Crystal, Space group, Case, Method, Remark, "Ag impurity formation energy, referenced to bulk Ag and bulk Ni [eV]"
Ni2Al3, P-3m1, Ag substitutional on Ni (Ag_Ni), PBEsol on r²SCAN geometries, not checked against measurements, 1.60